{"compound": "spinel Sc₂CdS₄", "system": "carriers: electrons", "method": "full matrix elements in PBEsol, on HSE06's bands", "mobility of electrons from a full-matrix-element calculation [cm²/Vs]": 180}
{"compound": "Mg2CdZnS4", "space_group": "I-42m", "method": "full matrix elements in PBEsol, on HSE06's bands", "mobility of electrons from a full-matrix-element calculation [cm²/Vs]": 270}